DFT results

tetragonal Pd$_{20}$AgAu$_3$ in I4/mmm, uniaxial strain ∥ [110]: +0.8% / GGA-PBEsol / density of states within about 0.4 eV of the Fermi level: 1.452 states/eV per atom / energy relative to the unstrained cell: 0.231 meV/atom / uniaxial stress, positive in tension: 0.607 GPa
lacunar spinel Nb$_4$GaS$_8$, under 4 GPa pressure / LAK / density of states within about 0.4 eV of the Fermi level: 0.479 states/eV per atom
orthorhombic KUCuS$_3$ in Cmcm, uniaxial strain ∥ [001]: +1% / r²SCAN / density of states within about 0.4 eV of the Fermi level: 0.315 states/eV per atom / spin polarisation near the Fermi level: 99.98 % / largest spin moment on one atom: 2.077 μB
trigonal Zr$_2$Pt$_2$Se$_5$Te$_3$ in P3m1, -2.4% (0001) biaxial strain / rev-vdW-DF2 / density of states within about 0.4 eV of the Fermi level: 0.330 states/eV per atom / energy relative to the unstrained cell: 12.12 meV/atom / mean in-plane stress, positive in tension: -3.221 GPa